vdW-DF predicts that CsCl-type CoSi in Pm-3m (remark: doubtful: it includes the strain energy of another functional's geometry) has a formation enthalpy of -0.10 eV per atom. As measured, CoSi (P213) has a formation enthalpy of -100 kJ/mol (298 K). DFT (LDA) predicts that a 2D form of GeSb<sub>2</sub>SeTe<sub>3</sub> in R3m (1 layer) has a formation enthalpy of -0.09 eV per atom. DFT (LDA) gives KNaTiO<sub>3</sub> in C2/c (remark: doubtful: it includes the strain energy of another functional's geometry) a formation enthalpy of -2.71 eV per atom. DFT-PBE predicts that Fe<sub>3</sub>Co<sub>2</sub>NiSn<sub>6</sub> in Cmmm has a formation enthalpy of -0.06 eV per atom. vdW-DF2 gives V2N in I41/amd a formation enthalpy of -0.90 eV per atom. Experimentally, V2N (P-31m) has a formation enthalpy of -264.5 kJ/mol (298 K). WC gives MoSiC<sub>2</sub> in P6<sub>3</sub>mc (remark: doubtful: it includes the strain energy of another functional's geometry) a formation enthalpy of 0.28 eV per atom. PET-MAD-S 1.6 (machine-learned potential) predicts that ZnCd<sub>4</sub>S<sub>4</sub>Se in Cm has a formation enthalpy of -0.84 eV per atom. optB86b-vdW gives Hf<sub>5</sub>Zr<sub>2</sub>N<sub>7</sub> in R-3m (remark: doubtful: it includes the strain energy of another functional's geometry) a formation enthalpy of -1.99 eV per atom. r²SCAN+D3(BJ) gives a sheet of TiOBr in Pmmn (1 layer) a formation enthalpy of -2.43 eV per atom. r²SCAN+D3(BJ)-ATM gives TaNbWSe<sub>2</sub>S<sub>4</sub> in Cm (remark: doubtful: it includes the strain energy of another functional's geometry) a formation enthalpy of -1.07 eV per atom. DFT-PBEsol predicts that Sn<sub>3</sub>Ge<sub>2</sub>Pb in Imm2 has a formation enthalpy of 0.10 eV per atom. DFT-PBE gives Ni<sub>2</sub>AlIn<sub>5</sub> in P2/m a formation enthalpy of 0.09 eV per atom.